Calculated properties

At the r2SCAN on HSE06 geometries level, the N-Fe pair (N_O–Fe_Ga) in monoclinic gallium sesquioxide (charge +1, spin 5/2, on the Ga site with 6 O at a mean 2.00 Å and the O site with 3 Ga at a mean 1.87 Å, about Cs symmetry, nucleus: N with 1 O at 1.51 Å, 2 Ga at 1.96 Å and 1 Fe at 2.09 Å, part of the defect, 2.09 Å from the atom with the most spin) shows a ¹⁴N nuclear quadrupole coupling constant of 8.18 MHz and a spin-up minus spin-down electron count in the atom's Voronoi cell of 0.117 electrons.
According to transition-state theory with Eckart tunneling on CCSD(T)//ωB97X-D3(BJ), the ligand-exchange pathway from SiF4 + SiH2Cl2 to SiHF3 + SiHCl2F in the gas phase (remark: not checked against measurements) has a log10 k_HPL at 100 °C (k in cm³/molecule/s) of -40.3, a log10 k_HPL at 200 °C (k in cm³/molecule/s) of -34.7, a log10 k_HPL at 300 °C (k in cm³/molecule/s) of -31.1 and a log10 k_HPL at 400 °C (k in cm³/molecule/s) of -28.5.
According to r2SCAN+rVV10, the reaction H2(g) + CH3* → H* + CH4(g) (exchange with a surface group; the molecule's H atom bonds to the surface group's C atom, and the rest of the molecule stays on the surface) at a surface In atom on otherwise clean 2×2 reconstruction of the InP(111)A face (next to an H-covered P atom, in-plane cell area 1.80 nm²) has a transition-state interatomic distance of the H–C bond made in the reaction of 1.49 Å, a transition-state interatomic distance of the H–H bond broken in the reaction of 0.97 Å, a transition-state interatomic distance of the In–C bond broken in the reaction of 2.42 Å and a lower limit of the transition-state imaginary frequency of 1025 cm^-1.
At the ωB97X-D3(BJ) level, the gas-phase protonolysis TS for SiCl(CH3)3 + PH3 → CH3Si(CH3)2PH2 + HCl (singlet pathway, elementary step 1 of 2) shows an abs(ν_imag) of 148 cm^-1, a length of the extra chlorine-phosphorus bond connecting the two reaction partners of 2.81 Å, a Mayer bond index of the additional Cl–P bond joining the two reactants of 0.15 and a net charge of the first reactant fragment from Hirshfeld population analysis of -0.23 e.
According to ωB97X-D3(BJ), the abstraction Ga(C2H5)3(g) + CF3(g) → Ga(C2H4)(C2H5)2(g) + CHF3(g) has an entropy of activation at 298 K with respect to the free reactants (doublet channel, 1 bar standard state) of -165.3 J/(mol K) and a ZPE correction to the doublet barrier height measured from the isolated reactants of -10.3 kJ/mol.
At the LAK on r2SCAN geometries level, an O atom (bonded to 1 Ga and 2 Zn; 3.73 Å from the defect) at an O vacancy (charge 0; the missing O was bonded to 2 Ga and 1 Zn; nearest metals Ga at 1.6 Å, Zn at 1.8 Å, Ga at 2.3 Å, Ga at 2.5 Å and Zn at 3.4 Å) in amorphous oxide of Ga and Zn in the atomic ratio 2:1 (remark: such values missed their lab check; a learned potential made the glass) shows a ¹⁷O NMR quadrupolar coupling parameter C_Q of 3.89 MHz.
At the PBEsol on r2SCAN geometries level, a Cr-for-Ti substitution in titanium diboride (space group #191) (remark: not checked against measurements; may not be converged with the cell's size) shows a Cr impurity formation energy, referenced to bulk Cr and bulk Ti of 2.58 eV.
According to detailed balance with unit sticking on optB88-vdW//rev-vdW-DF2, CH2CNH adsorbed on the Al-terminated NiAl(100) surface (remark: the same calculation in rev-vdW-DF2 missed its lab check on binding energies) has a log10 k_des (s⁻¹) at 200 °C of -17.5, a log10 k_des (s⁻¹) at 300 °C of -11.2 and a log10 k_des (s⁻¹) at 400 °C of -6.8.
According to DFT (r2SCAN), interstitial F diffusion in vanadium(IV) carbide (space group #225) (F substituting for C and displacing it when at rest, top saddle along the 3D diffusion path, F bonded to 2 V, host C shifted off ideal lattice positions) (remark: run without spin, though r2SCAN would give the crystal moments) has a lower local-mode energy ħω_⊥ of fluorine transverse to the path (frozen host) of 40 meV and a higher F vibrational frequency ħω normal to the jump path in a rigid host lattice of 90 meV.
At the PBE0-D3(BJ)/SMD//B3LYP-D4 level, H2O2-driven Ge–Si bond oxidation involving H3O⁺ in aqueous medium for a cluster mimicking SiGe (Ge(SiH3)(OH)2-SiH3) (3 extra waters included explicitly, relative to the preassociated etchant at 1 M, multistep oxidation path) (remark: this method missed its lab check) shows a Gibbs energy of the third transition state relative to the separated reactants (2 Ge-O bonds form, O-O breaks and 2 H transfers, 25 °C) of 55.3 kJ/mol.
At the DFT (r2SCAN) level, an O atom (bonded to 2 In and 1 Zn; 3.65 Å from the defect) at interstitial H (charge -1; as H on metal; nearest metals In at 1.9 Å, In at 2.0 Å, Ga at 2.7 Å, In at 3.1 Å and Zn at 3.2 Å) in amorphous In-Ga-Zn oxide (In:Ga:Zn = 2:3:1) (remark: such values missed their lab check; a learned potential made the glass; usually not the lowest form at this charge; includes a lasting rearrangement of the glass) shows a ¹⁷O NMR quadrupolar coupling parameter C_Q of 3.20 MHz and an EFG asymmetry parameter η of 0.39.
According to r2SCAN+rVV10, cubic rocksalt (B1) AlN with indium and gadolinium substituting 12.5% and 12.5% of the cations, respectively (fully relaxed, single Al36In6Gd6N48 SQS) has a V per cation of 19.79 Å³.
At the DFT (r2SCAN) level, niobium disilicide (space group #180) (C40 phase, under uniaxial tensile stress along [10-10]) shows an energy relative to the unstrained structure at 15% tensile strain of 224.4 meV atom⁻¹, an energy relative to the unstrained structure at 17.5% tensile strain of 280.3 meV atom⁻¹ and an energy relative to the unstrained structure at 20% tensile strain of 330.9 meV atom⁻¹.
According to rev-vdW-DF2, CHCHCO adsorbed on Ir(100) (remark: this method missed its lab check) has a formation energy relative to CH4(g), H2O(g) and H2(g) of 2.79 eV.
At the DFT (PBEsol) level, boron nitride (space group #186) (wurtzite-type, sheared along [1-100] on (0001) with the remaining stresses relaxed to zero) shows a Cauchy shear stress τ under 1.4% shear deformation of 4.66 GPa, a Cauchy shear stress τ under 3.5% shear deformation of 11.6 GPa, a Cauchy shear stress τ under 7% shear deformation of 23.0 GPa, a Cauchy shear stress τ under 10.5% shear deformation of 33.8 GPa, a Cauchy shear stress τ under 14% shear deformation of 43.8 GPa and a Cauchy shear stress τ under 17.5% shear deformation of 52.8 GPa.
At the hybrid DFT (HSE06) level, the Ti-Mg pair (Ti_Zr–Mg_Zr) in monoclinic zirconium(IV) oxide (spin-1/2 center with charge -1 and roughly C1 symmetry) (remark: this charge is never the stable one) shows a total magnesium spin population of 0.00 electrons, a total oxygen spin population of 1.03 electrons, a total titanium spin population of 0.00 electrons and a total zirconium spin population of -0.03 electrons.
According to DD-RSH-CAM, an I-for-Se substitution in 2H-molybdenum(IV) selenide (remark: not converged with the cell's size; this method missed its lab check) has a charge-state transition level (0/+) referenced to the VBM of 0.90 eV and a charge-state transition level (0/+) under the CBM of 0.48 eV.
At the hybrid DFT (HSE06) level, the N-Al pair (N_O–Al_Ge) in hexagonal germanium(IV) oxide (charge 0, spin 1, about C1 symmetry, nucleus: O with 1 Al at 1.71 Å and 1 Ge at 1.71 Å, 2.82 Å from the atom with the most spin) shows a ¹⁷O hyperfine coupling (Axx + Ayy + Azz)/3 of -3.47 MHz, an anisotropic part b of the ¹⁷O hyperfine interaction (A∥ = a_iso + 2b) of -2.22 MHz, a ¹⁷O NQCC of -5.95 MHz, an EFG asymmetry parameter η of 0.23, a spin-up minus spin-down electron count in the atom's Voronoi cell of 0.023 electrons and a s-orbital spin population in the atom's PAW sphere of 0.001 electrons.
At the hybrid DFT (HSE06) level, V_As near the Al0.25Ga0.75As/GaAs(001) interface, with the Al0.25Ga0.75As pseudomorphic (3.5 Å into the GaAs from interface 1, site bonded to 4 Ga) (remark: one site in one model; the defect moves or rebonds away from this site) shows a spin-only total magnetic moment of the supercell, charge state -3 of 0.00 μ_B and a shortest Ga-Ga distance across the vacancy in charge state -3 of 2.41 Å.
At the RPBE//rev-vdW-DF2 level, Rh(cod)Cp adsorbed on Rh(211) precovered with 7.9 NH per nm² (1.78 nm² cell, cod: 1,5-cyclooctadiene) (remark: the same calculation in rev-vdW-DF2 missed its lab check on clean surfaces) shows a formation energy (against Rh(cod)Cp(g)) of 0.50 eV.
According to DFT (PBEsol), Sr5Ti4O13 in the Ruddlesden-Popper structure with 1 substitutional Ca on the Sr sublattice per 2-formula-unit cell (stress-free, space group P1, the ideal Ruddlesden-Popper cell's axes a ≤ b) (remark: not checked against measurements; includes local shifts around the defects) has a site-averaged Ti polar displacement δa of 0.009 Å, an average polar displacement of Ti along b of 0.016 Å and a mean polar displacement Δ_Ti along c of 0.001 Å.
At the harmonic transition-state theory on r2SCAN+rVV10//rev-vdW-DF2 level, CH3CC* dissociation to CH2CC* + H* on the RuAl(110) surface exposing both Al and Ru (remark: the same calculation in rev-vdW-DF2 missed its lab check on barriers; the slab's lower magnetic state isn't used) shows a decadic logarithm of the forward rate coefficient in s⁻¹ at 200 °C of 6.9, a decadic logarithm of the forward rate coefficient in s⁻¹ at 300 °C of 8.0, a decadic logarithm of the forward rate coefficient in s⁻¹ at 400 °C of 8.8 and a common logarithm of the rate constant of the back reaction in s⁻¹ per site, at 300 °C and unit coverages of 7.2.
According to transition-state theory on r2SCAN+rVV10, the reaction Ge-H* + GaMe3 → Ge-Me* + GaHMe2 (ligand's swap with surface hydrogen) on dimerized Ge(100)-(2×1), θ(H) = 1 ML, one H on every dimer atom (1.28 nm² surface cell) (remark: not checked against measurements) has a log rate (base 10, s⁻¹ per free site) with the gas at 1 Torr as the initial state, at 100 °C of -10.2, a log rate (base 10, s⁻¹ per free site) with the gas at 1 Torr as the initial state, at 200 °C of -8.2, a log rate (base 10, s⁻¹ per free site) with the gas at 1 Torr as the initial state, at 300 °C of -6.9, a log rate (base 10, s⁻¹ per free site) with the gas at 1 Torr as the initial state, at 400 °C of -6.0, a log10 of the surface reaction rate constant in s⁻¹, starting from the adsorbed state, at 100 °C of -3.8 and a log10 of the surface reaction rate constant in s⁻¹, starting from the adsorbed state, at 200 °C of -0.5.
According to rev-vdW-DF2, C adatom on free-standing monolayer 2H-MoS2 (remark: at one charge the adatom has sunk in, nearly as a split interstitial; the same atoms are lower as another defect; such values missed their lab check) has a charge-state transition level (0/+) referenced to the VBM of 0.68 eV, a charge-state transition level (0/+) under the CBM of 1.05 eV and a (+1/0) charge transition level relative to the vacuum level of -5.48 eV.
At the rev-vdW-DF2 level, the band of the Si-O stretch of O bonded to Hf and Si (mixed with the Hf-O stretch of O bonded to Hf and Si; motion of the slab's own bonds; one mode per cell) at the reacting site after the step O-HfCl3* + glycol → O-HfCl2(OCH2CH2OH)* + HCl (earlier: HfCl4 binds at O-H and loses Cl as HCl) on α-cristobalite SiO2(101) with 4.9 single silanols per nm² (1.6 nm² cell) (remark: not checked against measurements; the product may have lower forms) shows an infrared band strength per cell for out-of-plane polarisation of 300 km/mol.
At the hybrid DFT (HSE06) level, a nitrogen dangling bond with two Si neighbours and one Ga neighbour plus an added F atom, near the interface of Si3N4 grown on the polar faces of GaN (1.1 Å into amorphous Si3N4 from interface 1 (Ga face, (0001), of GaN)) (remark: one site in one model; the site was built around H, so may be tight; a lower structure may be missing; the passivant doesn't stay bonded at the defect; the defect moves or rebonds away from this site; not checked against measurements) shows a passivation reaction energy relative to F2 molecules, with the Fermi level at GaN midgap (negative if exothermic) of -1.31 eV and a reaction energy for defect + HF → passivated defect + 1/2 H2 (negative if exothermic), Fermi level at midgap of GaN of 1.60 eV.
At the r2SCAN + one-dimensional multiphonon theory with HSE06 coupling level, a S-for-O substitution in ordered Hf0.5Zr0.5O2 (space group #7) (O site, 2 Hf + 1 Zr neighbours at a mean 2.11 Å, net moment 1 μB at charge +1 and 0 μB at charge 0) (remark: one charge is never the lowest (negative U); the host also self-traps holes; from an extrapolated curve; such values missed their lab check badly, and real capture can be far faster) shows a hole capture cross section by direct multiphonon emission at 300 K for the defect in charge state 0 of 4.1e-15 cm².
At the detailed balance with unit sticking on optB88-vdW//rev-vdW-DF2 level, SiH3CH3* on tetragonal MoSi2(110) (Mo/Si termination) (remark: the same calculation in rev-vdW-DF2 missed its lab check on binding energies) shows a log10 k_des (s⁻¹) at 200 °C of 3.0, a log10 k_des (s⁻¹) at 300 °C of 5.3 and a log10 k_des (s⁻¹) at 400 °C of 6.8.
At the ωB97M-V with measured sublimation enthalpies and rev-vdW-DF2's formation energy of the solid level, the reaction 5 Ni(CH2CHCH2)Cp(g) + 8 AlI3(g) + 5/2 H2(g) → Ni5Al3(s) + 5 AlCp(g) + 5 C2H2(g) + 12 I2(g) + 5 CH4(g) (remark: this method missed its lab check) shows a change in enthalpy on reaction, ΔH, at 298 K of 22.41 eV.
According to DFT (r2SCAN), an O atom (neighbours Ga at 1.86 Å (which has 4 O), Ga at 1.86 Å (3 O), Zn at 2.01 Å (4 O); 2.89 Å from the defect) at an O vacancy holding one H (charge 0; as H on metal; the missing O was bonded to 2 Ga and 1 Zn; nearest metals Ga at 1.8 Å, Ga at 1.8 Å, Ga at 3.5 Å, Zn at 3.6 Å and Zn at 3.6 Å) in amorphous oxide of Ga and Zn in the atomic ratio 1:1 (remark: a learned potential made the glass; this form is never the stable one in HSE06) has a s-orbital spin population in the atom's PAW sphere of 0.009 electrons and a spin-up minus spin-down p occupancy of the atom's PAW sphere of 0.064 electrons.
At the rev-vdW-DF2 level, adsorbed O2 on Si-terminated Mo3Si(110) carrying 17.0 pre-adsorbed O per nm² (surface cell area 1.35 nm²) (remark: the surface itself rearranges; the layer rearranges into a lower form than its reference; an adsorbed state may be short-lived; it may split as it lands; the layer has a lower arrangement that the search missed; the search may have missed a lower arrangement of the layer; may include a further rebuilding of the surface) shows a q_Bader(ads) of -1.55 e, a work function change upon adsorption, ΔΦ of 0.55 eV and a highest harmonic wavenumber of the adsorbate of 842 cm^-1.
At the PBE0-D3(BJ)//ωB97X-D3(BJ) level, the gas-phase conversion of SiClI2CH3 to SiClI3 via protonolysis by HI with release of CH4 (remark: the same calculation in ωB97M-V missed its lab check on activation energies) shows an enthalpy barrier at 298 K with respect to the free reactants on the singlet potential energy surface of 190.0 kJ/mol.